r2SCAN meta-GGA gives Li6NiZn2Si3 (Cc) a density ρ of 3.44 g cm⁻³, a formation energy with respect to competing phases of 22 meV atom⁻¹, an E_coh per atom of 2.91 eV/atom and a DOS at E_F of 0.24 per eV per atom.
r2SCAN meta-GGA predicts that tetragonal LaHgBi2 (P4/nmm, #129) has a V/N of 29.9 Å³/atom.
r²SCAN+rVV10 predicts that orthorhombic RbPd4S2 (Cmmm, #65) (remark: the magnetic order is undecided) has a net spin moment of 0.06 Bohr magnetons per atom.
r2SCAN meta-GGA predicts that CaBe2N2 (I4/mcm) has an ε_s of 14.0.
r2SCAN meta-GGA gives tetragonal RbAg2PO4 (I-42m, #121) a V/N of 14.9 Å³/atom.
r²SCAN+rVV10 predicts that rhombohedral RbClF2 (R-3m, #166) has a net spin moment of 0.00 Bohr magnetons per atom.
r2SCAN meta-GGA predicts that tetragonal NaPb2Br5 (I4/mcm, #140) has a high-frequency relative permittivity of 4.80.
r²SCAN+rVV10 gives Sc3Hf2Se6 (C2/m) a ΔH_f of -1.67 eV/atom.
r2SCAN meta-GGA gives orthorhombic HfO(ClO2)2 (I212121, #24) a net spin moment of 0.00 Bohr magnetons per atom.
r2SCAN meta-GGA gives NaHgSe (C2/m) a V/N of 28.6 Å³/atom.
PBE, from the optical spectrum gives trigonal Li5Cu2Ge2 (P-3m1, #164) (wavelength: 633, thickness: 10) a free-carrier plasma energy of 4.49 eV.
DFT (PBEsol) gives ThIr3B2 (P6/mmm) a ΔH_f of -0.71 eV/atom.
r2SCAN meta-GGA predicts that tetragonal Sc2ZrAs (I-4, #82) has a current spin polarization P (majority minus minority) of -15 %, a smallest principal value of the plasma frequency tensor of 1.11 eV, a maximum plasma frequency over all directions of 2.11 eV, a resistivity–MFP product of 34.0 10⁻¹⁶ Ω m², a (ρλ)_min (best transport axis) of 18.9 10⁻¹⁶ Ω m² and a resistivity scaling figure of merit ρ_0 × λ (worst axis) of 56.9 10⁻¹⁶ Ω m².
r²SCAN+rVV10 gives rhombohedral La(HCO2)3 (R3m, #160) a maximum zone-center phonon frequency without the nonanalytic correction of 3010 cm⁻¹, a Raman shift of the strongest line from 700 to 1400 cm⁻¹ of 1383 cm⁻¹, a Raman scattering efficiency of the strongest peak in the 700–1400 cm⁻¹ range of 41.0 10⁻⁹ per cm and steradian, a differential Raman cross-section per unit volume summed over all non-LO lines between 700 and 1400 cm⁻¹ of 71.5 10⁻⁹ per cm and steradian and an integrated intensity of the strongest Raman peak between 700 and 1400 cm⁻¹ relative to the whole spectrum of 10 %.
r²SCAN+rVV10 gives orthorhombic NaAgO2 (Pnma, #62) a V/N of 12.6 Å³/atom.
r2SCAN meta-GGA gives orthorhombic Rh2B (Pnma, #62) a net spin moment of 0.00 Bohr magnetons per atom.
DD-r²SCANH with spin-orbit coupling predicts that monoclinic Sr3O2I2 (C2/m, #12) has a calculated energy band gap of 5.30 eV.
DFT (PBEsol) predicts that tetragonal Li2NiH4 (P4/mmm, #123) has a phonon-limited resistivity along the most conductive direction at 300 K of 2.39 μΩ-cm, a Drude scattering time τ at 300 K of 66.3 fs, an unscreened plasma energy ħω_p calculated with the PBEsol functional of 3.63 eV, a resistivity due to phonon scattering at 77 K, calculated with Ziman's formula of 0.22 μΩ-cm and a phonon-limited TCR at 300 K of 0.61 % per K.
an independent-particle absorption spectrum (r²SCAN+rVV10, shifted to HSE06's gap) predicts that Li4MoO5 (Cc) (gap: HSE06, wavelength: 1550, thickness: 500) has an Abbe number (ν_d) of 18.6.
rev-vdW-DF2 gives monoclinic TaO2(OCN) (Pc, #7) a net spin moment of 0.00 Bohr magnetons per atom.
r2SCAN meta-GGA gives tetragonal Ho2RhCu2 (P4/mbm, #127) a density ρ of 10.06 g cm⁻³, a formation energy with respect to competing phases of 178 meV atom⁻¹ and a DOS at E_F of 0.63 per eV per atom.
r2SCAN meta-GGA predicts that monoclinic Na2Sr2PbO5 (C2/m, #12) has a density ρ of 5.62 g cm⁻³, a formation energy with respect to competing phases of 44 meV atom⁻¹ and an E_coh per atom of 4.32 eV/atom.
r²SCAN+rVV10 predicts that rhombohedral La2H5 (R-3m, #166) has a ΔH_f of -0.73 eV/atom.
r²SCAN+rVV10 predicts that orthorhombic carnegieite NaAlSiO4 has a ΔH_f of -2.98 eV/atom. As measured, Na2Al2Si2O8 (phase not stated) has a formation enthalpy of -1006.2 kcal/mol (298 K, crystalline, not glass).